DFT results

Bi2MoO6 [Cmce] was studied in r2SCAN, where its depth of absorption at 30.4 nm by TDDFT equals 13.8 nm, its depth of absorption at 58.4 nm by TDDFT equals 9.5 nm, its reflectance at 30.4 nm by TDDFT equals 0.77 % and its reflectance at 58.4 nm by TDDFT equals 8.2 %.

Within r²SCAN+U, CuGaTeO6 [P42nm] (temperature: 300) (remark: without scattering by spins) is found to have a lattice thermal conductivity in its best direction at 300 K by the Boltzmann equation in r2SCAN+U of 28.13 W/(m K), a mean lattice thermal conductivity with one isotope of each element at 300 K by the Boltzmann equation in r2SCAN+U of 24.35 W/(m K), a lattice thermal conductivity along a at 300 K by the Boltzmann equation in r2SCAN+U of 21.47 W/(m K), a lattice thermal conductivity along b at 300 K by the Boltzmann equation in r2SCAN+U of 21.47 W/(m K) and a lattice thermal conductivity along c at 300 K by the Boltzmann equation in r2SCAN+U of 28.13 W/(m K).

Within r2SCAN, Ba2Mn2Bi2O [P63/mmc] is found to have a formation energy of -1.26 eV/atom.

Within r²SCAN0, BaLu2O4 [Pnma] is found to have a volume of 14.7 Å³/atom.